Computed values

crystal & symmetry & system & theory & remark & result \\
\hline
Ru substituting for Zr in amorphous Ru₅₀Zr₅₀ & - & mean over sites & PBEsol on r2SCAN geometries & not checked against measurements; a learned potential made the glass; only 1 site gave a value; sites were chosen for an easy hop of the host's atom & binding energy to a neighbouring Zr vacancy (positive if they attract) -0.10 eV; barrier to hop into a neighbouring Zr vacancy 0.72 eV \\
non-crystalline In₂O₃ & - & reaction In-O + H2O → In-OH + H-O of one molecule with one In-O bond, at one 2.19 Å bond picked as typical, with the attacked In bonded to 6 O, and the leaving O to 4 In at angles of 98°, 106° and 108° to the bond & r2SCAN on r2SCAN+rVV10 geometries & the same calculation in r2SCAN+rVV10 missed its lab check on reaction energies; a learned potential made the glass; other bonds change too; the search is unsure in glasses with a metal; the molecule falls apart with no barrier; the attacked bond doesn't fully break; counted from a lower form of the glass & reaction energy (from the free gas and the empty glass, negative if favourable) 1.01 eV \\
the gas-phase dissociation BH2 → BH + H & - & - & PBE0-D3(BJ)//ωB97X-D3(BJ) & not checked against measurements & bond dissociation energy at 0 K 3.72 eV \\
gas-phase reaction Hf(CH3O)(MeCp)2(CH3) + Si(OH)(NH2)3 → Hf(OSi(NH2)3)(CH3O)(MeCp)2 + CH4 & - & second reactant: a molecular model of a silanol on nitride; surface modeled: silicon nitride & PW6B95-D3(BJ)//ωB97X-D3(BJ) & not checked against measurements & reaction enthalpy at 298 K -188.4 kJ/mol \\
Yb-doped rocksalt GaN with 16.7% of the cation sites substituted & - & stress-free, one quasi-random Ga40Yb8N48 cell & HSE06 on r2SCAN+rVV10 geometries & this method missed its lab check; 4f levels left out & calculated band gap (counting any defect levels) 2.50 eV \\
the gas-phase dissociative ionization e⁻ + SiF(NH3) → SiF + NH3⁺ + 2 e⁻ & - & - & B2GP-PLYP-D3(BJ)//ωB97X-D3(BJ) & not checked against measurements & thermochemical threshold energy at 0 K 10.79 eV \\
orthorhombic YSi (yttrium monosilicide) & Cmcm, orthorhombic & 0.2 at.% excess Y & PBEsol + dilute-defect thermodynamics & the same calculation in r2SCAN missed its lab check on diffusion in compounds; a lower path may exist & effective activation energy at 300 °C of diffusion by the Si antisite-vacancy pair, formation plus migration (along c) 11.49 eV; effective activation energy at 300 °C of diffusion by the divacancy, formation plus migration (along c) 5.18 eV; effective activation energy at 300 °C of diffusion by the Si interstitial, formation plus migration (along c) 5.56 eV \\
gaseous Cu(nacnac)(CO)⁺ & - & doublet, cation of: carbonyl(N,N'-dimethyl-2,4-pentanediiminato)copper & ωB97X-D3(BJ) & - & zero-point energy 5.487 eV \\
the aqueous cleavage of the Si-O bond of Si(OSiH3)2(CH3)-OSiH3 (a cluster model of a low-k organosilicate) by OH⁻ & - & 3 further explicit waters, etchant at 1 mol/L, associative path & ωB97M-V/SMD//B3LYP-D4 & this method missed its lab check & Gibbs energy barrier at 25 °C (largest rise from the reactants or any minimum reached first) 55.7 kJ/mol; log10 of the Eyring rate per bond in s⁻¹ (25 °C, 1 mol/L of etchant) 3.0; log10 of the second-order Eyring rate constant per bond in L mol⁻¹ s⁻¹ (25 °C, dilute limit) 3.0 \\
the reaction AlH(iPr-amd)* → Al(iPr-amd)* + H* on Co(0001) & - & iPr-amd: N,N'-diisopropylacetamidinate & optB88-vdW//rev-vdW-DF2 & this method puts whole depositions too far uphill & reaction energy (each species adsorbed separately) -1.34 eV \\
polar orthorhombic (Pca21) ZrO2 with Y on 12.5% of the cation sites, Ce on 6.25% of the cation sites and compensating vacancies on 3.12% of the O sites & - & stress-free, one quasi-random Zr26Y4Ce2O62 cell & r2SCAN+rVV10 & the polar phase is strongly distorted & volume per cation site 34.83 Å³; mean polar displacement of the anions from their fluorite sites 0.166 Å \\
gaseous Si(NMe2)3(NEtMe) & - & name: tris(dimethylamino)(ethylmethylamino)silane & binary-encounter-Bethe (BEB) theory on Hartree-Fock orbitals with an ωB97M-V threshold & not checked against measurements & total electron-impact ionization cross section at 50 eV 33.5 Å²; total electron-impact ionization cross section at 70 eV 35.9 Å²; total electron-impact ionization cross section at 100 eV 35.2 Å²; total electron-impact ionization cross section at 200 eV 28.1 Å²; total electron-impact ionization cross section at 500 eV 16.5 Å²; total electron-impact ionization cross section at 1000 eV 10.0 Å² \\
reaction TiCl₄* + Al* → TiCl₃* + AlCl* on Al-terminated Al₃Ti(110) & - & - & RPBE//rev-vdW-DF2 & - & activation barrier from the separately adsorbed reactants 0.82 eV \\
non-crystalline In–Ga–Zn oxide with [In]:[Ga]:[Zn] = 4:2:3 & - & O atom (bonded to 3 In; 2.79 Å from the defect) at interstitial H (charge -1; as a hydroxyl; nearest metals Zn at 2.4 Å, In at 2.6 Å, In at 2.6 Å, In at 3.0 Å and In at 3.0 Å) & r²SCAN & not checked against measurements; a learned potential made the glass; it may ionize in a larger cell; metals trap two of the electrons, and in HSE06 such forms are almost never as stable as charge +1; includes a lasting rearrangement of the glass; without the cell's charged background, about 0.2 eV higher per unit of positive charge; with the core hole its sign may differ & initial-state O 1s binding-energy shift (relative to its element's mean in the defect-free film) -0.32 eV; initial-state O 1s binding-energy shift (relative to the same atom without the defect) 0.02 eV \\
CH₂CCH₂ on Al-terminated RuAl(100) & - & - & rev-vdW-DF2 & - & shortest bond from adsorbate C to surface Al 2.06 Å; C-H bond length within the adsorbate 1.10 Å; C-C bond length within the adsorbate 1.42 Å \\
4H-carborundum & - & carbon–silicon divacancy (Vac_C–Vac_Si), 4H polytype, charge -1, spin 1/2, on the quasi-cubic site of C and the quasi-cubic site of Si, about Cs symmetry, nucleus: Si with 4 C at 1.80 to 1.92 Å, 4.84 Å from the atom with the most spin, mean of 2 alike & r2SCAN on HSE06 geometries & - & net spin on the atom (in its Voronoi cell) 0.005 electrons \\